Crystal; Space group; Case; Theory; Remark; Volume [Å³ per atom]
Y₂ScPt₆Pd₃; C2/m; (010) in-plane biaxial strain of +1.5%; HSE06; -; 17.0
In₂Ga₂S₅Se; C2; -1.5% [100] uniaxial strain; HSE06; -; 20.6
Na4GaI3Cl2; Cm; -; r2SCAN+rVV10; -; 29.0
CaYAu2Li2; Cm; -; OFR2; -; 20.6
NiSnO₃ (nickel stannate); R3c; -; PET-OMat-S (machine-learned potential); not the ground state; 11.4
Mo₃W₃Pt₂; C2; -; HSE06; -; 15.5
Cs2KZrOF5; I4mm; -; PBEsol; -; 19.8
MoP2; Cmc21; +1% biaxial strain in the (100) plane; PET-MAD-S 1.6 (machine-learned potential); -; 15.0